Calculated properties

| Compound | System | Method | Remark | ΔE_B(O 1s, initial state) with respect to the pristine-film O average [eV] | O 1s BE shift (initial state only, same atom, defective minus pristine) [eV] |
|---|---|---|---|---|---|
| amorphous In-Ga oxide (In:Ga = 1:5) | O atom (of a hydroxyl; neighbours Ga at 1.95 Å (which has 5 O), Ga at 2.18 Å (5 O); H at 0.965 Å; 0.97 Å from the defect) at interstitial H (charge -1; as a hydroxyl; nearest metals Ga at 2.6 Å, Ga at 2.7 Å, Ga at 2.8 Å, Ga at 2.9 Å and Ga at 3.0 Å) | DFT-r2SCAN | not checked against measurements; a learned potential made the glass; metals trap two of the electrons, and in HSE06 such forms are almost never as stable as charge +1; includes a lasting rearrangement of the glass; without the cell's charged background, about 0.2 eV higher per unit of positive charge; with the core hole its sign may differ | -0.16 | -0.13 |
| a-In–Ga–Zn–O with cation ratio In:Ga:Zn = 2:1:3 | O atom (bonded to 2 Ga and 1 Zn; 2.73 Å from the defect) at interstitial H (charge -1; as a hydroxyl; nearest metals Zn at 2.5 Å, Zn at 2.5 Å, In at 2.7 Å, Ga at 2.7 Å and Zn at 3.2 Å) | DFT-r2SCAN | not checked against measurements; a learned potential made the glass; it may ionize in a larger cell; metals trap two of the electrons, and in HSE06 such forms are almost never as stable as charge +1; without the cell's charged background, about 0.2 eV higher per unit of positive charge; with the core hole its sign may differ | 0.07 | -0.03 |
| Ga-Zn-O in the amorphous phase (Ga:Zn at. ratio 2:1) | O atom (bonded to 2 Ga and 1 Zn; 3.11 Å from the defect) at an O vacancy (charge 0; the missing O was bonded to 2 Ga and 1 Zn; nearest metals Ga at 1.4 Å, Zn at 1.7 Å, Ga at 1.8 Å, Zn at 3.3 Å and Ga at 3.5 Å) | DFT-r2SCAN | not checked against measurements; a learned potential made the glass; with the core hole its sign may differ | -0.07 | -0.17 |
| amorphous In-Zn oxide (In:Zn = 1:2) | O atom (bonded to 1 In and 2 Zn; 1.42 Å from the defect) at interstitial H (charge +1; as a hydroxyl; nearest metals Zn at 2.4 Å, Zn at 2.4 Å, Zn at 2.5 Å, Zn at 2.6 Å and In at 2.6 Å) | DFT-r2SCAN | not checked against measurements; a learned potential made the glass; without the cell's charged background, about 0.2 eV higher per unit of positive charge; with the core hole its sign may differ | 0.49 | 0.51 |
| In-Ga-O in the amorphous phase (In:Ga at. ratio 1:2) | O atom (bonded to 3 Ga; 2.91 Å from the defect) at an O vacancy with two H 3.5 and 4.1 Å away (charge 0; as two H on metals; the missing O was bonded to 1 In and 2 Ga; the metals nearest to the vacant site are Ga at 2.0 Å, In at 2.0 Å, Ga at 2.3 Å, In at 3.0 Å and In at 3.5 Å) | DFT-r2SCAN | not checked against measurements; a learned potential made the glass; with the core hole its sign may differ | 0.20 | -0.02 |
| a-In–Ga–Zn–O with cation ratio In:Ga:Zn = 10:1:1 | O atom (bonded to 4 In; 3.41 Å from the defect) (the lower in shift of 2 such) at an O vacancy (charge +2; the missing O was bonded to 2 In and 1 Zn; nearest metals Zn at 2.2 Å, In at 2.3 Å, In at 2.9 Å, Ga at 3.0 Å and In at 3.6 Å) | DFT-r2SCAN | not checked against measurements; a learned potential made the glass; without the cell's charged background, about 0.2 eV higher per unit of positive charge; with the core hole its sign may differ | 0.33 | 0.00 |
| Ga-Zn-O in the amorphous phase (Ga:Zn at. ratio 5:1) | O atom (bonded to 3 Ga; 2.33 Å from the defect) at an O vacancy with one H 2.8 Å away (charge -1; as H on metal; the missing O was bonded to 3 Ga; the metals nearest to the vacant site are Ga at 1.5 Å, Ga at 1.6 Å, Ga at 2.3 Å, Ga at 2.9 Å and Ga at 3.1 Å) | DFT-r2SCAN | not checked against measurements; a learned potential made the glass; metals trap two of the electrons; without the cell's charged background, about 0.2 eV higher per unit of positive charge; with the core hole its sign may differ | 0.39 | -0.32 |
| In-Zn-O in the amorphous phase (In:Zn at. ratio 1:3) | O atom (bonded to 1 In and 3 Zn; 3.32 Å from the defect) at interstitial H (charge +1; as a hydroxyl; nearest metals Zn at 2.4 Å, Zn at 2.5 Å, Zn at 2.7 Å, In at 2.8 Å and Zn at 3.0 Å) | DFT-r2SCAN | not checked against measurements; a learned potential made the glass; without the cell's charged background, about 0.2 eV higher per unit of positive charge; with the core hole its sign may differ | 0.72 | 0.27 |
| In-Ga-O in the amorphous phase (In:Ga at. ratio 2:1) | O atom (bonded to 3 In and 1 Ga; 3.28 Å from the defect) at an O vacancy (charge 0; the missing O was bonded to 2 In and 1 Ga; nearest metals In at 1.7 Å, In at 1.9 Å, Ga at 2.0 Å, In at 3.6 Å and In at 3.8 Å) | DFT-r2SCAN | not checked against measurements; a learned potential made the glass; with the core hole its sign may differ | -0.03 | 0.08 |
| a-In–Ga–Zn–O with cation ratio In:Ga:Zn = 2:3:1 | O atom (bonded to 1 In and 2 Ga; 2.89 Å from the defect) at an O vacancy holding one H (charge +1; as H on metal; the missing O was bonded to 1 In and 2 Ga; nearest metals Ga at 1.6 Å, In at 2.5 Å, Ga at 2.8 Å, Ga at 2.8 Å and In at 3.2 Å) | DFT-r2SCAN | not checked against measurements; a learned potential made the glass; includes a lasting rearrangement of the glass; without the cell's charged background, about 0.2 eV higher per unit of positive charge; with the core hole its sign may differ | -0.03 | 0.03 |
| Ga-Zn-O in the amorphous phase (Ga:Zn at. ratio 1:1) | O atom (bonded to 2 Ga and 2 Zn; to 2 Ga and 1 Zn without the defect; 3.75 Å from the defect) at interstitial H (charge -1; as H on metal; nearest metals Ga at 1.5 Å, Zn at 2.1 Å, Ga at 2.7 Å, Zn at 2.9 Å and Ga at 3.1 Å) | DFT-r2SCAN | not checked against measurements; a learned potential made the glass; usually not the lowest form at this charge; includes a lasting rearrangement of the glass; without the cell's charged background, about 0.2 eV higher per unit of positive charge; with the core hole its sign may differ | 0.58 | 0.48 |
| amorphous InGaZnO4 | O atom (neighbours Ga at 1.84 Å (which has 4 O), Zn at 1.91 Å (4 O), Zn at 1.91 Å (4 O); 3.47 Å from the defect) at an O vacancy with one H 4.1 Å away (charge -1; as H on metal; the missing O was bonded to 2 Ga and 1 Zn; the metals nearest to the vacant site are In at 2.0 Å, In at 2.1 Å, In at 2.4 Å, Ga at 2.8 Å and Ga at 3.5 Å) | DFT-r2SCAN | not checked against measurements; a learned potential made the glass; it may ionize in a larger cell; metals trap two of the electrons, and in HSE06 such forms are almost never as stable as charge +1; without the cell's charged background, about 0.2 eV higher per unit of positive charge; with the core hole its sign may differ | -0.49 | -0.95 |
| Ga-Zn-O in the amorphous phase (Ga:Zn at. ratio 1:5) | O atom (bonded to 1 Ga and 3 Zn; 3.18 Å from the defect) at an O vacancy holding one H (charge -1; as H on metal; the missing O was bonded to 4 Zn; nearest metals Zn at 1.6 Å, Zn at 1.7 Å, Zn at 1.7 Å, Zn at 2.2 Å and Zn at 3.5 Å) | DFT-r2SCAN | not checked against measurements; a learned potential made the glass; metals trap two of the electrons, and in HSE06 such forms are almost never as stable as charge +1; without the cell's charged background, about 0.2 eV higher per unit of positive charge; with the core hole its sign may differ | 0.43 | -0.22 |
| a-In–Ga–Zn–O with cation ratio In:Ga:Zn = 3:2:1 | O atom (bonded to 2 In and 2 Ga; 2.74 Å from the defect) at an O vacancy holding two H (charge 0; as two H on metals; the missing O was bonded to 1 In, 1 Ga and 1 Zn; nearest metals Ga at 1.8 Å, Zn at 1.9 Å, In at 2.2 Å, Ga at 3.2 Å and Ga at 3.5 Å) | DFT-r2SCAN | not checked against measurements; a learned potential made the glass; with the core hole its sign may differ | 0.44 | 0.07 |
| a-In–Ga–Zn–O with cation ratio In:Ga:Zn = 1:3:6 | O atom (bonded to 1 Ga and 2 Zn; to 1 Ga and 3 Zn without the defect; 2.49 Å from the defect) at an O vacancy (charge +2; the missing O was bonded to 1 In, 1 Ga and 2 Zn; nearest metals Ga at 2.2 Å, Zn at 2.2 Å, Zn at 2.3 Å, In at 2.5 Å and Zn at 2.9 Å) | DFT-r2SCAN | not checked against measurements; a learned potential made the glass; without the cell's charged background, about 0.2 eV higher per unit of positive charge; with the core hole its sign may differ | 0.08 | 0.30 |
| a-In–Ga–Zn–O with cation ratio In:Ga:Zn = 3:1:1 | O atom (bonded to 3 In and 1 Ga; to 2 In and 1 Ga without the defect; 2.67 Å from the defect) at interstitial H (charge +1; as a hydroxyl; nearest metals Ga at 2.4 Å, Zn at 2.4 Å, Zn at 2.7 Å, In at 3.0 Å and In at 3.2 Å) | DFT-r2SCAN | not checked against measurements; a learned potential made the glass; without the cell's charged background, about 0.2 eV higher per unit of positive charge; with the core hole its sign may differ | 0.19 | 0.34 |